Compound	Space group	System	Theory	Remark	Result
HfTaC2	R-3m	neutral Hf vacancy, 28-atom cell	DFT-PBEsol	-	average DOS within approximately ±0.4 eV of the Fermi level 0.215 states/eV per atom
Nb4Mo5	P-3m1	W substituting for Nb (next to 8 Mo and 6 Nb), 1 in 16	DFT-HSE06	-	average DOS within approximately ±0.4 eV of the Fermi level 0.445 states/eV per atom
ZrMgO$_3$	R$\bar{3}$, no. 148	-	DFT-HSE06	-	calculated band gap 6.31 eV
HgCd$_7$S$_4$Se$_4$	P1, no. 1	-	DFT-r2SCAN	-	lattice constant a 4.257 Å; cell parameter along the b axis 8.136 Å; c 13.21 Å
WNbTa$_2$C$_2$	P3m1, no. 156	(11$\bar{2}$0) slab, 6.2 Å film	DFT-PBEsol	-	vacuum work function 3.77 eV
Sn$_2$Cd$_2$MgSe$_5$	R3m, no. 160	(11$\bar{2}$0) slab, 4.1 Å film	DFT-r2SCAN	doubtful: it includes the strain energy of another functional's geometry	surface energy γ 0.16 J m⁻²
Mn$_2$HfP$_2$	I4/mmm, no. 139	(100) slab, 5.7 Å film	r2SCAN+rVV10	-	vacuum work function 4.41 eV
Bi$_2$Ca$_3$Sr$_2$O$_2$	P$\bar{4}$m2, no. 115	-	DFT (LDA)	-	transverse elastic wave velocity in the polycrystal 2.366 km s⁻¹; θ$_D$ from elastic constants 270.0 K
Mo$_{11}$W	Immm, no. 71	neutral tungsten antisite on the molybdenum site (W$_\text{Mo}$) (site 2 of 5), 24-atom cell, Mo-rich	DFT-HSE06	doubtful: it includes the strain energy of another functional's geometry	defect formation enthalpy ΔH$_f$ -0.07 eV
MgCaF$_4$	C2/c, no. 15	(010) slab, 10.8 Å film	DFT-r2SCAN	-	calculated E$_g$ (direct) 7.391 eV
AlSc$_6$N$_7$	I4/mmm, no. 139	-	DFT-PBEsol	-	enthalpy of formation -1.92 eV atom⁻¹
WPd12	Im-3	Au substituting for Pd, 1 in 24	DFT-HSE06	-	average DOS within approximately ±0.4 eV of the Fermi level 0.592 states/eV per atom
Al$_8$Mn$_4$Ca	I4/mmm, no. 139	neutral aluminum antisite on the manganese site (Al$_\text{Mn}$), 26-atom cell	DFT-PBEsol	not the ground state; doubtful	average displacement of first-nearest-neighbor atoms away from the defect site 0.083 Å; largest displacement of a host atom 0.117 Å
AlCo$_3$Ti$_2$	Cmmm, no. 65	(100) slab, 6.2 Å film	DFT-r2SCAN	doubtful	avg. NN distance r$_{NN}$ 2.473 Å; slab thickness between the outermost nuclei 4.252 Å; shortest interatomic contact 2.397 Å
Cd$_2$STe	Pmn2$_1$, no. 31	(100) slab, 8.7 Å film	DFT-PBEsol	-	ionization potential 5.61 eV
InMgBa$_4$	P4/mmm, no. 123	(110) slab, 9.0 Å film	HSEsol+SOC	doubtful	average DOS within approximately ±0.2 eV of the Fermi level 0.964 states/eV per atom